Computed values

When Al5 As2 Bi1 Se3 (space group Pmm2, no. 25) is calculated with DFT (PBEsol), the K_0 is 44 GPa.

We ran ωB97X on Ag1 N2 P1 (space group I-42d, no. 122) (pressurized to 8 GPa) and found that its calculated band gap E_g is 8.73 eV.

When Ag2 Br6 Te1 (space group R-3, no. 148) (in the unit cell of Ag2TeCl6) is calculated with rVV10 (remark: without LO-TO splitting), the maximum zone-center phonon frequency (no LO-TO splitting) is 187 1/cm.

We ran HSE06 hybrid DFT on Tl2SnZn2Te4 (space group C2/m) and found that its mean distance between the thallium site and the 14 closest atoms is 3.924 angstrom.